First-principles data

With GGA-PBEsol, we obtain for a neutral Rh vacancy defect (Vac_Rh) (14-fold site) in La3Rh9B2Ge in P-3m1, trigonal (30 atoms/cell) a mean density of states in a window of roughly ±0.4 eV centred on EF of 0.482 states/eV per atom.
Calculations on O-site P (P_O) (site 2 of 3) in Sr2MnGe2O7 in P-42_1m, tetragonal (1/28 substitution) with PBEsol+DMFT yield a maximum long-time d-shell magnetic moment in the paramagnetic phase of 4.823 μ_B and a maximum equal-time d-shell moment of 4.840 μ_B.
Calculations on In-site Sc (Sc_In) in Ti3InS6 (titanium indium sulfide) in R-3, rhombohedral (1/4 substitution) with GGA-PBEsol yield a substitution energy E_sub of -3.1 eV.
With vdW-DF-cx, we obtain for the (10-10) surface plane of MgSc2B6 (magnesium scandium boride) in P6/mmm, hexagonal (9.3 Å thick) a vacuum work function of 3.9 eV.
Calculations on the (100) surface plane of BaNiSnGe2 (barium nickel tin germanide) in I4mm, tetragonal (4.6 Å thick) with r²SCAN yield a ⟨dNN⟩ of 2.625 Å, a separation of the film's two opposite outermost atomic planes of 3.032 Å and a shortest interatomic distance of 2.295 Å.
Calculations on an intermetallic WCo4Al(10-10) slab in P-3m1, trigonal (4.0 Å thick) with BLYP+SOC (remark: doubtful: it includes the strain energy of another functional's geometry) yield a specific surface energy of 1.6 J m⁻².
Calculations on Pb substituting for Ag in LaAu4Ag2 in I4/mmm (25% Pb) with DFT-LDA yield a mean density of states in a window of roughly ±0.4 eV centred on EF of 0.420 states/eV per atom.
Calculations on a CrB-type YGe(110) slab (7.9 Å thick) with GGA-PBEsol yield a vacuum work function of 2.4 eV.
With PBEsol+DMFT, we obtain for intermetallic Cr3MoFe16Rh4 in P-43m, cubic a maximum long-time d-shell magnetic moment in the paramagnetic phase of 3.694 μ_B and a maximum equal-time d-shell moment of 3.925 μ_B.
Calculations on Pt2Ni3B2 (platinum nickel boride) in C2/m, monoclinic with r2SCAN+rVV10 yield an average volume per atom of 10 A^3/atom.
With GGA-PBEsol, we obtain for vanadium-site Ta (Ta_V) in intermetallic VCo7 in Fm-3m, cubic (1/4 substitution) (remark: doubtful) a mean density of states in a window of roughly ±0.4 eV centred on EF of 1.216 states/eV per atom, a spin polarization ratio near the Fermi energy of -35.37 %, a total spin moment ms of the cell of 32.41 μ_B and a highest spin magnetic moment among all atomic sites of 1.644 μ_B.
Calculations on the (110) surface plane of FrRbMnF6 (francium rubidium manganese fluoride) in F-43m, cubic (9.4 Å thick) with HSE yield a specific surface energy of 0.1 J m⁻².